Simulation summary

Calculations on VPd3Ni2SiGe2 [Pm, #6] with SevenNet-l3i5 (machine-learned potential) yield a Voigt–Reuss–Hill shear modulus of 39.75 GPa, a Hill Young's modulus EH of 110.9 GPa, a highest zone-center phonon frequency of the computed cell of 338.1 1/cm, a ΔE_mix vs. Amm2 VPd3Ni2Si3 and Amm2 VPd3Ni2Ge3 of -3.093 meV per atom, a Poisson's ratio νH in the Hill approximation of 0.395 and a polycrystalline longitudinal sound velocity of 5.109 km/s.

Calculations on InAl2P3 [P3m1, #156] with GFN1-xTB (tight binding) yield a Voigt–Reuss–Hill shear modulus of 30.69 GPa, a Hill Young's modulus EH of 80.23 GPa, an elastic stiffness constant C11 of 114.0 GPa, an elastic stiffness constant C12 of 48.87 GPa, an elastic stiffness constant C13 of 42.77 GPa and an elastic stiffness constant C33 of 128.0 GPa.

With EAM (force field), we obtain for AlAg [P4/mmm, #123] a Voigt–Reuss–Hill shear modulus of 30.02 GPa, a Hill Young's modulus EH of 82.20 GPa, an alloy formation energy referenced to the Fm-3m phases of aluminum and silver of -38.34 meV per atom, a Poisson's ratio νH in the Hill approximation of 0.369, a polycrystalline longitudinal sound velocity of 4.653 km/s and a polycrystalline transverse sound velocity of 2.118 km/s.

Calculations on GaAlNP [Pmm2, #25] with MACE-MPA-0 (machine-learned potential) yield a Voigt–Reuss–Hill shear modulus of 44.62 GPa, a Hill Young's modulus EH of 116.6 GPa, a Poisson's ratio νH in the Hill approximation of 0.307 and an empirically estimated Vickers hardness of 6.737 GPa.

Calculations on CdZnO2 [P-4m2] with SevenNet-0 (machine-learned potential) yield a Voigt–Reuss–Hill shear modulus of 27.59 GPa, a Hill Young's modulus EH of 76.52 GPa, an elastic stiffness constant C11 of 162.0 GPa, an elastic stiffness constant C12 of 68.41 GPa, an elastic stiffness constant C13 of 104.0 GPa and an elastic stiffness constant C33 of 138.1 GPa.

Calculations on Ti4V4Mn4Fe3Co [I4mm, #107] with SevenNet-0 (machine-learned potential) yield a Voigt–Reuss–Hill shear modulus of 19.97 GPa, a Hill Young's modulus EH of 58.00 GPa, a highest zone-center phonon frequency of the computed cell of 356.6 1/cm, a ΔE_mix vs. P4mm TiVMnFe and P4mm TiVMnCo of 7.838 meV per atom, a Poisson's ratio νH in the Hill approximation of 0.452 and a polycrystalline longitudinal sound velocity of 5.667 km/s.

Calculations on Zr5C2N3 [R-3m] with PET-OMAD-S (machine-learned potential) yield a Voigt–Reuss–Hill shear modulus of 147.1 GPa, a Hill Young's modulus EH of 363.8 GPa, an elastic stiffness constant C11 of 418.2 GPa, an elastic stiffness constant C12 of 125.8 GPa, an elastic stiffness constant C13 of 149.2 GPa and an elastic stiffness constant C33 of 388.5 GPa.

Calculations on Cd2Al3CrS8 [R-3m, #166] with r²SCAN+rVV10 yield a Voigt–Reuss–Hill shear modulus of 35.98 GPa, a Hill Young's modulus EH of 95.40 GPa, a maximum atom-resolved spin moment of 2.757 μ_B, a ΔE_mix vs. Fd-3m CdCr2S4 and Fd-3m CdAl2S4 of -1.818 meV per atom, a Poisson's ratio νH in the Hill approximation of 0.326 and a polycrystalline longitudinal sound velocity of 6.071 km/s.